tetragonal NbAgNa2O4 (I-42m) by HSE06 => calculated minimum direct energy gap 3.784 eV, hole conductivity effective mass (directional harmonic mean) 2.039 m_e